Calculated properties

Sc3AsTe [#11], (10-1) surface, terminated by Te over Sc by r2SCAN meta-GGA → Te surface-atom displacement along the outward normal, referenced to the slab center -0.26 angstrom
orthorhombic Ta3N5, P dopant on a Ta site (PTa), 8f (0, 0.13, 0.56) by HSE06 hybrid DFT → E(+3/+4) - E_VBM 1.03 eV, E_CBM - E(+3/+4) 1.20 eV
BaCaIr2Si2 [P4mm] by r²SCAN+rVV10 → net magnetic moment μ 0.05 Bohr magnetons per atom
SrTaF7 [#11], O dopant on a F site (OF), Wyckoff 4f, x = 0.19, y = 0.08, z = 0.64 by r²SCAN with HSE06 band edges → zero-phonon energy for electron capture at a centre of charge 0 4.11 eV, relaxation energy E_rel (electron capture, initial charge 0) 2.08 eV, avg. phonon energy (e⁻ capture at q = 0) 45 meV, HR factor S, lower limit (e⁻ capture, charge state 0) 46.1, classical electron capture barrier for charge state 0 0.49 eV, emission peak energy for radiative electron capture in charge state 0 2.03 eV